First-principles data

formula, symmetry, method, remark, ΔE_mix vs. C2/c SnSb2O6 and C2/c SnTa2O6 [meV atom⁻¹]
triclinic Sn2Ta3SbO12, "P1, no. 1", HSEsol, doubtful: it includes the strain energy of another functional's geometry, -12.54